Calculations on an O atom (bonded to 1 In and 2 Ga; 2.66 Å from the defect) at an O vacancy holding two H (charge 0; as two H on metals; the missing O was bonded to 3 In; nearest metals In at 1.9 Å, In at 2.1 Å, In at 2.3 Å, In at 3.1 Å and Ga at 3.4 Å) in amorphous In-Ga-Zn oxide (In:Ga:Zn = 2:1:1) with r2SCAN (remark: such values missed their lab check; a learned potential made the glass) yield a ¹⁷O quadrupolar coupling constant C_Q of 4.00 MHz and an EFG asymmetry parameter η of 0.39.

Calculations on an O atom (bonded to 2 In and 1 Ga; 2.85 Å from the defect) at an O vacancy holding one H (charge +1; as H on metal; the missing O was bonded to 3 In; nearest metals In at 2.1 Å, In at 2.2 Å, In at 2.9 Å, In at 3.7 Å and In at 3.7 Å) in amorphous 4:1:1 indium-gallium-zinc oxide with HSE06 on r2SCAN geometries (remark: such values missed their lab check; a learned potential made the glass) yield a ¹⁷O quadrupolar coupling constant C_Q of 5.75 MHz.

Calculations on an O atom (bonded to 3 In and 1 Zn; 3.78 Å from the defect) at interstitial H (charge +1; as a hydroxyl; nearest metals Zn at 2.3 Å, In at 2.6 Å, In at 2.7 Å, In at 2.8 Å and In at 3.0 Å) in amorphous In-Zn mixed oxide with a molar In-to-Zn ratio of 2:1 with HSE06 on r2SCAN geometries (remark: such values missed their lab check; a learned potential made the glass) yield a ¹⁷O quadrupolar coupling constant C_Q of 2.75 MHz.

With HSE06 on r2SCAN geometries, we obtain for an O atom (bonded to 3 In and 1 Zn; 3.65 Å from the defect) at an O vacancy holding one H (charge +1; as H on metal; the missing O was bonded to 1 In and 3 Zn; nearest metals Zn at 2.0 Å, In at 2.2 Å, Zn at 2.3 Å, In at 3.0 Å and Zn at 3.1 Å) in amorphous In-Zn mixed oxide with a molar In-to-Zn ratio of 1:1 (remark: such values missed their lab check; a learned potential made the glass; includes a lasting rearrangement of the glass) a ¹⁷O quadrupolar coupling constant C_Q of 2.64 MHz.

With LAK on r2SCAN geometries, we obtain for an O atom (bonded to 1 In, 1 Ga and 1 Zn; to 1 In, 1 Ga and 2 Zn without the defect; 3.98 Å from the defect) at interstitial H (charge +1; as a hydroxyl; nearest metals Ga at 2.5 Å, Zn at 2.6 Å, Zn at 2.8 Å, In at 2.9 Å and In at 2.9 Å) in amorphous In-Ga-Zn oxide (In:Ga:Zn = 2:3:1) (remark: such values missed their lab check; a learned potential made the glass) a ¹⁷O quadrupolar coupling constant C_Q of 4.58 MHz.

Calculations on an O atom (bonded to 1 In and 2 Ga; 3.18 Å from the defect) at an O vacancy holding two H (charge +2; as one H on metal and a hydroxyl; the missing O was bonded to 3 Ga; nearest metals Ga at 1.9 Å, Ga at 2.0 Å, Ga at 2.4 Å, In at 3.3 Å and Ga at 3.3 Å) in amorphous In-Ga mixed oxide with a molar In-to-Ga ratio of 1:1 with r2SCAN (remark: such values missed their lab check; a learned potential made the glass) yield a ¹⁷O quadrupolar coupling constant C_Q of 5.54 MHz and an EFG asymmetry parameter η of 0.74.

Calculations on an O atom (bonded to 2 In and 1 Ga at 1.83 to 2.12 Å) in amorphous In-Ga mixed oxide with a molar In-to-Ga ratio of 2:1 (pristine structure from quench run 6) with HSE06 on r2SCAN geometries (remark: such values missed their lab check; a learned potential made the glass) yield a ¹⁷O quadrupolar coupling constant C_Q of 5.57 MHz.

With HSE06 on r2SCAN geometries, we obtain for an O atom (bonded to 2 In and 2 Ga; 3.01 Å from the defect) at an O vacancy holding two H (charge +2; as one H on metal and a hydroxyl; the missing O was bonded to 2 In and 1 Ga; nearest metals Ga at 1.7 Å, In at 2.3 Å, In at 2.9 Å, In at 3.3 Å and Zn at 3.4 Å) in amorphous In-Ga-Zn oxide (In:Ga:Zn = 3:1:1) (remark: such values missed their lab check; a learned potential made the glass; includes a lasting rearrangement of the glass) a ¹⁷O quadrupolar coupling constant C_Q of 4.76 MHz.